{"formula": "GeSiC", "sg": "Cm", "xc": "r2SCAN", "lattice constant a [Å]": 11.36, "lattice constant b [Å]": 3.365, "lattice constant c [Å]": 4.927}
{"formula": "Zr6PdIn", "sg": "Pm-3", "case": "neutral Zr-on-In antisite, 32-atom cell, from the pure elements", "xc": "MACE-MPA-0 (machine-learned potential)", "defect formation energy [eV]": 1.27}
{"formula": "Ta2Mo5C3N4", "sg": "#187", "case": "P-for-C substitution (next to 3 Mo and 3 Ta), with 8.33% phosphorus", "xc": "r2SCAN", "density of states within about 0.4 eV of the Fermi level [states/eV per atom]": 0.403}
{"formula": "NaLaTi2O6", "sg": "#146", "case": "neutral Ti antisite on the La site, 40-atom supercell, referenced to the pure elements", "xc": "r2SCAN", "defect formation energy [eV]": 3.30}
{"formula": "Hf2CrSi2", "sg": "#127", "xc": "HSE06", "calculated band gap [eV]": 0.00}
{"formula": "YFeF6", "sg": "Fm-3m", "case": "(001) surface, 8.2 Å film", "xc": "HISS", "net moment [μB/atom]": 0.62}
{"formula": "epsilon-InSe", "sg": "#187", "case": "free-standing 2D crystal, layer count 2", "xc": "r²SCAN+D3(BJ)", "cleavage energy [J/m2]": 0.25}
{"formula": "Al4Hf2NbC6", "sg": "#166", "case": "W-for-Hf substitution, substitution level 1/8", "xc": "BEEF-vdW", "remark": "doubtful: it includes the strain energy of another functional's geometry", "substitution energy [eV]": 2.62}
{"formula": "Ca3IrAl3Si2", "sg": "#189", "case": "(10-10) face, slab thickness = 17.8 Å", "xc": "rVV10", "work function [eV]": 3.12}
{"formula": "CrP2", "case": "(100) surface slab, around 7 angstroms thick, outermost chromium swapped out for molybdenum", "xc": "MS0", "density of states within about 0.2 eV of the Fermi level [states/eV per atom]": 0.478}
{"formula": "La3Ir2PtSn3", "sg": "#189", "case": "(10-10) face, slab thickness = 19.4 Å", "xc": "PBEsol", "work function [eV]": 2.84}
{"formula": "zinc-blende GaP", "sg": "F-43m", "case": "W substituting for Ga, 1 in 16", "xc": "PBEsol", "net spin moment of the cell [μB]": 1, "largest spin moment on one atom [μB]": 0.450}
{"formula": "CaLaPd4Ga2", "sg": "#187", "case": "(11-20) face, slab thickness = 8.7 Å", "xc": "PBEsol", "density of states within about 0.2 eV of the Fermi level [states/eV per atom]": 0.561}
{"formula": "Lu2Zr2O7", "sg": "C2/m", "case": "(110) surface, 5.4 Å film", "xc": "r²SCAN+rVV10", "ionization energy [eV]": 6.75}
{"formula": "Ga2Al2AsSb3", "sg": "#25", "case": "neutral Sb antisite on the As site, 32-atom host supercell", "xc": "CAM-B3LYP", "calculated widest gap near the Fermi level [eV]": 3.193, "calculated gap between filled and empty levels [eV]": 3.193}
{"formula": "Cs2RbI3", "sg": "#71", "xc": "PBEsol", "transverse speed of sound in a polycrystal [km/s]": 1.113, "elastic Debye temperature [K]": 98.32}
{"formula": "Mn3Pt", "sg": "#221", "case": "(111) face, slab thickness = 6.2 Å", "xc": "PBEsol+DMFT", "largest lasting moment of a d shell in the paramagnet [μB]": 3.287, "largest instantaneous moment of a d shell [μB]": 3.514}
{"formula": "NaHf2VF11", "sg": "C2/m", "case": "Cl substituting for F (site 1 of 5), 1 in 22", "xc": "HSE06", "remark": "doubtful", "calculated widest gap near the Fermi level [eV]": 3.721}
{"formula": "Pt2Au2Mg3Ag", "sg": "#166", "xc": "r2SCAN", "remark": "doubtful", "density of states within about 0.4 eV of the Fermi level [states/eV per atom]": 0.388}
{"formula": "Ba5Sr3Ca2Zn2", "sg": "#44", "xc": "r²SCAN+SOC", "density of states within about 0.4 eV of the Fermi level [states/eV per atom]": 1.193, "energy of mixing from Ba4CaZn and Sr4CaZn in the P4/mmm structure [meV/atom]": -2.029}
{"formula": "AuIn3", "sg": "#59", "xc": "r²SCAN+D3(BJ)-ATM+SOC", "remark": "doubtful", "density of states within about 0.2 eV of the Fermi level [states/eV per atom]": 0.411}
{"formula": "CdHg2ZnS4", "sg": "#121", "case": "Sb-for-S substitution, substitution level 1/16", "xc": "HSE06", "remark": "doubtful", "net spin moment of the cell [μB]": 1}
{"formula": "PtCuAl4", "sg": "#12", "case": "(100) face, slab thickness = 6.7 Å", "xc": "r²SCAN+D3(BJ)-ATM", "surface energy [J/m2]": 1.57}
{"formula": "ScCu2Zn10", "sg": "#2", "case": "neutral Zn monovacancy (14-fold site), 26-atom supercell, referenced to the pure elements", "xc": "HSE06", "remark": "doubtful: it includes the strain energy of another functional's geometry", "defect formation energy [eV]": 1.03}
{"formula": "Ta10Nb3", "sg": "#2", "case": "(010) face, slab thickness = 16.2 Å", "xc": "SG4", "work function [eV]": 3.82}
{"formula": "La2Y3LuO9", "sg": "#156", "case": "neutral Y monovacancy (site 2 of 3), 45-atom host supercell", "xc": "PBE0", "calculated widest gap near the Fermi level [eV]": 5.127, "calculated gap between filled and empty levels [eV]": 0.319, "net spin moment of the cell [μB]": 3, "largest spin moment on one atom [μB]": 0.437}
{"formula": "BaAuGe", "sg": "#194", "case": "Rb-for-Ba substitution, with 5.56% rubidium", "xc": "r2SCAN", "lattice constant a [Å]": 4.456, "lattice constant c [Å]": 9.860, "mean distance from the doped site to its 12 nearest neighbours [Å]": 3.608, "change in volume per atom [%]": 0.244}
{"formula": "YPd8Ga4", "sg": "#12", "case": "Hg-for-Ga substitution, substitution level 1/8", "xc": "PBEsol", "remark": "doubtful: it relaxed to a cell whose proportions differ from the given one's by over 8%", "substitution energy [eV]": 1.42}
{"formula": "MgAg2GeSe4", "sg": "#82", "case": "(100) face, slab thickness = 8.9 Å", "xc": "r2SCAN", "ionization energy [eV]": 6.03}
{"formula": "Cu4Ge2SeSTe4", "sg": "Cm", "xc": "r2SCAN", "density [g/cm³]": 5.791, "mean distance to the nearest neighbour [Å]": 2.415, "lattice constant a [Å]": 7.035, "lattice constant b [Å]": 12.33, "lattice constant c [Å]": 7.035, "β of the conventional cell [°]": 106.4}
{"formula": "RbAuC2", "sg": "#123", "case": "Ba-for-Rb substitution, substitution level 1/8", "xc": "HSE06", "substitution energy [eV]": -0.64}
{"formula": "Sc2SiSe", "sg": "Cmcm", "case": "(010) surface, 10.4 Å film", "xc": "r2SCAN", "work function [eV]": 3.51}